Simulation summary

Crystal  Symmetry  System  Method  Remark  Result
cubic BP  F-43m  shear plane (111), shear direction [-1-12], remaining stresses zero  HSE06 on r2SCAN geometries  the same calculation in r2SCAN missed its lab check; a rough estimate, from a coarse k-mesh  ideal shear strength (estimated at r2SCAN's peak strain) 44.0 GPa
cubic NbN  Fm-3m  shear plane (110), shear direction [1-10], constant isotropic confining pressure 8 GPa, all other stresses relaxed, stress and strain zeroed after pressurization  r²SCAN  not checked against measurements; in r2SCAN the structure is unstable, or nearly so, even before it's strained; earlier instabilities weren't tested  ideal shear strength (first peak of the true stress) 30.1 GPa; engineering shear strain at the peak stress 17.5 %
InP  F-43m  ordered alloy with Cd on 1 of 8 In sites, neutral In7CdP8 cell of symmetry F-43m, in shear on (111) along [11-2], other stresses relaxed  HSE06 on r2SCAN geometries  not checked against measurements; another distortion may set in much earlier; earlier instabilities weren't tested  ideal shear strength (estimated at r2SCAN's peak strain) 5.06 GPa